Computed values

1. Ni at the coincidence interface of Ru(0001) with Si-terminated 3C-SiC(111), substituting on the most open Ru site, one solute atom per 0.76 nm², matched at 4:3 surface cells, rotated by 30°, SiC strained by 1.4% and 1.4%: r2SCAN (remark: not checked against measurements; an idealized interface, with no sites tried inside the SiC) impurity segregation energy with respect to the substitutional position in bulk Ru (negative = attractive) -0.19 eV
2. Ag-segregated Ru(0001)/TaN(0001) coincidence interface, with TaN in the WC prototype and Ta-terminated, area per solute 1.01 nm², supercell with 16:13 surface cells, rotation angle 13.9°, in-plane strains in TaN of 2.2% and 2.2%: RPBE (remark: not checked against measurements; an idealized interface, with no sites tried inside the TaN) lowest segregation energy, referenced to a substitutional site in bulk Ru (negative values favour segregation) -0.63 eV